Q: What does DFT-r2SCAN give for the Zr-Cr-Ir-Pt compound Zr6Cr3Ir2Pt in Cmmm?
A: The DOS within ~0.4 eV of EF is 0.653 states/eV per atom, the DOS spin polarization near EF is -44.62 %, the Γ-point frequency of the computational cell's topmost phonon branch is 225.7 cm⁻¹, the largest atomic spin magnetic moment is 2.039 μB and the formation energy referenced to the P4/mmm phases of Zr2CrPt and Zr2CrIr is -1.335 meV atom⁻¹.

Q: What does vdW-DF give for ScTiP in P4/nmm?
A: The DOS within ~0.4 eV of EF is 0.815 states/eV per atom.